Compound	Symmetry	Case	Functional	Result
GaBiSbInO6	R3	at 2 GPa	PBEsol	lowest optical phonon at the zone centre (negative if imaginary) 92.69 cm⁻¹; mean electronic relative permittivity 5.952; long-wavelength refractive index (mean over directions) 2.440; birefringence (extraordinary less ordinary index) -0.115
MgLaZn2Ge2	No. 164	-	PBEsol	lowest optical phonon at the zone centre (negative if imaginary) 70.97 cm⁻¹; resistivity from phonons at 300 K (in the basal plane) 20.56 μΩ cm; resistivity from phonons at 300 K (along c) 62.37 μΩ cm; electron-phonon coupling constant λ 0.548; electrons' mean free path at 300 K 6.194 nm
RhGe2	Fm-3m	-	PET-OMAD-S (machine-learned potential)	lowest optical phonon at the zone centre (negative if imaginary) 170.7 cm⁻¹
LiCa2AgBr6	No. 146	uniaxial strain ε = +1.5% along [1-100]	r2SCAN	lowest optical phonon at the zone centre (negative if imaginary) 43.61 cm⁻¹